First-principles data

zinc-blende BePo (space group F-43m); r²SCAN+rVV10; phonon thermal conductivity κph in the direction where it is highest, from the Boltzmann equation with r2SCAN at 300 K: 53.77 W/m-K
Ti2VIn (space group Cmcm); r2SCAN meta-GGA; density ρ: 6.16 g cm⁻³; E_compound − E_competing phases: 22 meV atom⁻¹; cohesive energy Ec: 4.28 eV atom⁻¹; N(EF): 0.35 per eV per atom
Sr2OsH6 (space group Fm-3m); r2SCAN meta-GGA; atomic volume: 12.3 Å³/atom
Rb2CuBr5 (space group P4/mmm); r²SCAN+rVV10; maximum atomic magnetic moment μ_max: 0.29 μB; saturation magnetic polarisation Js: 0.00 T; energy of the lowest non-ferromagnetic order relative to the ferromagnetic state: -9 meV per magnetic atom
orthorhombic calcium titanate, temperature: 300; Boltzmann equation in PET-MAD, on a structure that the potential relaxed and DFT didn't; average phonon thermal conductivity at 300 K from Boltzmann transport with an ML potential: 4.54 W/m-K; phonon thermal conductivity in the direction of highest conductivity at 300 K from Boltzmann transport calculations with an ML potential: 4.68 W/m-K; κL along the lowest-κ direction at 300 K (MLIP, BTE): 4.39 W/m-K; κL,max/κL,min at 300 K (MLIP, BTE): 1.07; MLIP-BTE average κ_lat at 300 K with no isotope scattering: 4.55 W/m-K; average phonon linewidth-to-frequency ratio at 300 K from the Boltzmann transport equation with a machine-learned interatomic potential: 4.60 %; vs experiment: thermal conductivity = 4.7 W/(m K) (ceramic, 298 K, 2.2% porosity)
Pb5Ti5O14 (space group P1); Boltzmann equation in r²SCAN+U; relative contribution of phonon coherences to the lattice thermal conductivity at 300 K (BTE, r2SCAN+U): 38.12 %; ratio of κph along the most conductive direction to that along the least conductive (300 K, Boltzmann equation, r²SCAN+U): 1.90; lattice thermal conductivity along the least conductive direction at 300 K (BTE, r2SCAN+U): 1.36 W/m-K; r2SCAN+U BTE mode-averaged phonon linewidth normalized by frequency at 300 K: 5.14 %; Tr(κph)/3 at 300 K from the phonon Boltzmann equation at the r2SCAN+U level: 2.06 W/m-K
Y6IrCd5 (space group Immm); r2SCAN meta-GGA; enthalpy of formation: -0.49 eV atom⁻¹
Nb5Sn (space group Cmmm), (151) slab; r2SCAN meta-GGA; surface energy: 2.11 J/m^2
Mn7Fe (space group Im-3m), (211) surface; r2SCAN meta-GGA; surface energy: 1.86 J/m^2
sulvanite Cu3NbTe4 (space group P-43m); r2SCAN meta-GGA; EPC constant λ at a p-type doping level of 0.05 holes/atom (r2SCAN): 0.216; r2SCAN logarithmically averaged phonon energy ħω_log at a doping of 0.05 holes per atom: 11.5 meV; r2SCAN superconducting transition temperature from anisotropic theory with 0.05 holes per atom: 0.0 K; superconducting Tc at 0.05 holes/atom (r2SCAN): 0.0 K
AuPS4 (space group P-1); HSE06 with spin-orbit coupling; valley splitting Δv of the valence band edge at the HSE06 level: 0.000 meV; Rashba-like share of the spin pattern at the bottom of the conduction band (HSE06 hybrid functional): 0.00 %; proportion of Rashba-type spin texture at the VB edge calculated with HSE06: 0.00 %
Fe5Ni4 (space group I4/mmm); r2SCAN meta-GGA; incompressibility: 192 GPa
ZnGeBiAs (space group I212121); Meep, on r²SCAN+rVV10; wire grid polarizer contrast ratio at 193 nm: 13.6 dB; wire-grid polarizer transmittance at 193 nm: 30 %
chromium niobate (space group C2/m); r²SCAN+U; thermal-conductivity-weighted median phonon mean free path Λ50 at 300 K (Boltzmann transport, r2SCAN with Hubbard U): 86.6 nm; four-phonon contribution to the total scattering rate of heat-carrying phonons at 300 K (BTE, r2SCAN+U): 3.4 %
KBa2O (space group Cmme); r²SCAN+rVV10; density ρ: 2.47 g cm⁻³; E_compound − E_competing phases: 5 meV atom⁻¹; cohesive energy Ec: 3.46 eV atom⁻¹; N(EF): 0.55 per eV per atom
SrPrIr4 (space group F-43m); r2SCAN meta-GGA; r2SCAN superconducting gap anisotropy on the Fermi surface: 23 %; intrinsic coherence length ξ0 from r²SCAN: 5 nm; London magnetic penetration depth of the defect-free crystal from r2SCAN: 108 nm; λep⟨(ħω)²⟩ with the r²SCAN functional: 176 meV²; logarithmic average phonon frequency ω_log in r2SCAN: 8.0 meV; Jd (clean limit): 161 MA/cm²
La3Cu3Bi4 (space group I-43d); r2SCAN meta-GGA; density ρ: 9.35 g cm⁻³; E_compound − E_competing phases: 22 meV atom⁻¹; cohesive energy Ec: 4.03 eV atom⁻¹
Li2In2SiS6 (space group Cc), (110) slab; r²SCAN+rVV10; surface energy: 0.49 J/m^2
AgReO4 (space group I41/a); r2SCAN meta-GGA; ε_elec from r2SCAN: 4.53
T′-praseodymium cuprate (space group I4/mmm); r²SCAN+U; density ρ: 6.91 g cm⁻³; E_compound − E_competing phases: -20 meV atom⁻¹
CdZn2O3 (space group Imm2); r2SCAN meta-GGA; density ρ: 6.15 g cm⁻³; E_compound − E_competing phases: 46 meV atom⁻¹; cohesive energy Ec: 3.55 eV atom⁻¹
tin dioxide (space group Fdd2); r²SCAN+rVV10; enthalpy of formation: -1.36 eV atom⁻¹; vs experiment: SnO2 (rutile, P42/mnm): formation enthalpy = -138.8 kcal/mol, or -2.006 eV/atom
In5Bi3 (space group I4/mcm), (211) slab; r²SCAN+rVV10; surface energy: 0.51 J/m^2
Pb2Ti3O8 (space group Cm); r2SCAN meta-GGA (remark: without LO-TO splitting); ω_max(Γ): 697 1/cm
Hf3InO (space group Cmcm); r2SCAN meta-GGA; incompressibility: 140 GPa
N-melilite (Y2Si3O3N4); MPB, on r²SCAN with the gap of HSE06; smallest centre-to-centre separation of a waveguide pair at λ = 532 nm: 957 nm
TbPd2Cu3 (space group P6/mmm), (11-20) slab; r2SCAN meta-GGA; surface energy: 1.58 J/m^2
MnFe6Ga6 (space group Immm); r2SCAN meta-GGA; maximum atomic magnetic moment μ_max: 3.86 μB; saturation magnetic polarisation Js: 1.11 T; absolute spin polarisation at the Fermi level: 37 %; energy of the lowest non-ferromagnetic order relative to the ferromagnetic state: 54 meV per magnetic atom
NaSrLaF6 (space group P3); r²SCAN-L; derivative of the ¹⁹F shielding constant σ with respect to volumetric strain: 0.98 ppm per %; largest span Ω of the ¹⁹F magnetic shielding tensor: 189 ppm
Sc2GeTe4 (space group C2/m), temperature: 300; Boltzmann equation in the hybrid HSE06; direction-averaged lattice thermal conductivity κ_lat at 300 K from the HSE06 phonon BTE: 1.13 W/m-K; phonon thermal conductivity κph at 300 K in the direction of poorest heat conduction, calculated with HSE06: 0.82 W/m-K; maximum-to-minimum directional phonon thermal conductivity ratio at 300 K from HSE06: 1.85; mode-averaged phonon linewidth normalized by frequency at 300 K with the HSE06 hybrid functional: 6.0 %; κC/(κP + κC) at 300 K (phonon BTE, HSE06): 17.47 %
Ti6C2O (space group C2/m); r2SCAN meta-GGA; atomic volume: 12.8 Å³/atom
Ca2Pd2Ag (space group Immm); phonons alone in r²SCAN, at 300 K; r2SCAN electron mean free path at 300 K, including any spin-orbit correction: 25.1 nm; resistivity due to electron-phonon scattering at 300 K: 7.16 micro-ohm cm